First-principles data

Compound; Space group; System; Method; Remark; Result; experiment
HfTi3Si4; Pm; +2% uniaxial strain along [010]; DFT-PBE; -; "unit-cell parameter a 5.067 Å; lattice constant b 3.754 Å; lattice parameter c 6.583 Å; mass density 5.761 g cm⁻³; average nearest-neighbor distance 2.528 Å; minimum distance from Si to its nearest neighbors 2.433 Å"; -
Sn4PbGeSe6; C2/m; -; DFT (LDA); -; E_form -0.41 eV per atom; -
CoTa2O6; C2/m; -2.4% equibiaxial strain in (001); PBEsol+U; -; net magnetization 0.33 Bohr magnetons per atom; -
Ti2GaAl; Cmmm; +1.5% uniaxial strain along [010]; DFT-PBE; -; lowest ω_opt(Γ) (< 0 if imaginary) 132.6 cm^-1; -
Ca2TiTaO6; P4/mmm; in the unit cell of Sr2TiTaO6; DFT-r2SCAN; -; density of electronic states g(E) within roughly 0.2 eV on either side of the Fermi level 0.219 states/eV per atom; -
Co3PtSi4; R3; applied [0001]–[1-100] shear of +3.6%; DFT-PBEsol; -; "average nearest-neighbor distance 2.334 Å; minimum distance from Pt to its nearest neighbors 2.400 Å; d_max from Pt to its first coordination shell 2.826 Å"; -
Sr2ScS3F; I4mm; -; DFT-HSE06; -; computed Eg^dir 2.965 eV; -
Zn3STe2; C222; +1.2% equibiaxial strain in (001); MACE-MPA-0 (machine-learned potential); -; "strain energy per atom 1.402 meV per atom; average of the two in-plane principal stresses (tension taken as positive) 0.709 GPa"; -
pyrite-type RhSe2; Pa-3; -; optB86b-vdW; -; density of electronic states g(E) within roughly 0.4 eV on either side of the Fermi level 0.662 states/eV per atom; -
MgZn3O4; P3m1; -2.4% biaxial strain in the (0001) plane; PBE+D3(BJ); -; hole effective mass (harmonic mean over directions) 0.705 m_0; -
ZrMoS4; P-6m2; -; vdW-DF2; -; average volume per atom 22.1 Å^3/atom; -
ZrW3C4; R-3m; in the unit cell of ZrNb3C4; vdW-DF; -; density of electronic states g(E) within roughly 0.2 eV on either side of the Fermi level 0.509 states/eV per atom; -
ZrHfInC; P-6m2; -; DFT-r2SCAN; -; average volume per atom 18.0 Å^3/atom; -
cubic AlF3; -; +2% equibiaxial strain in (001); GW (G0W0@PBE); -; computed band gap 12.10 eV; unstrained AlF3 (R-3c): band gap 11.0 eV (approximate value)
TiSSe; P-6m2; ordered, space group P-6m2, 50% unlike pairs; PET-OMAD-S (machine-learned potential); doubtful: it includes the strain energy of another functional's geometry; E − E(P-6m2 order, 0% unlike pairs) -3.838 meV per atom; -
VTiSi4; F222; -; PET-OMat-S (machine-learned potential); -; E_form -0.52 eV per atom; -